Simulation summary

Within r2SCAN ΔSCF on r2SCAN+rVV10 geometries, a Cl atom (bonded to Si, and to 2 Hf of the surface; one of 2 alike) of intact adsorbed Si2Cl6 on HfO2(001) (monoclinic, clean surface) (coverage 0.95 × 10¹⁴ cm⁻²) (remark: not checked against measurements; the surface is metastable, as it has a lower form; at best metastable, as a reacted form is lower) is found to have a Cl 2p3/2 binding energy shift relative to Cl bonded to Si in gas-phase Si2Cl6 of -1.74 eV, a ΔBE_initial(Cl 2p3/2) vs. Cl bonded to Si in Si2Cl6(g) of -0.26 eV and a Cl 2p3/2 core-level shift minus its initial-state part, relative to Cl bonded to Si in gas-phase Si2Cl6 of -1.48 eV.
The etch step (*O)3Si(NH2) + H2O(g) → (*O)2Si(NH2)(OH) + *OH (H2O breaking the Si-O back bond) on α-cristobalite SiO2(101) with 4.9 × 10¹⁴ NH2 cm⁻² (1.63 nm² slab model) was studied in RPBE//r2SCAN+rVV10 (remark: not checked against measurements; the surface is metastable, as it has a lower form), where its energy of adsorption before reaction (negative = favourable) equals -0.11 eV and its reaction energy from separated reactants to product equals 0.40 eV.